Crystal, Theory, Remark, Segregation energy from its most stable site in bulk Cu (negative if bound) [eV]
sulfur diffusing along a symmetric Σ3 (111)[1-10] tilt boundary in FCC copper, r²SCAN, this method missed its lab check, -0.01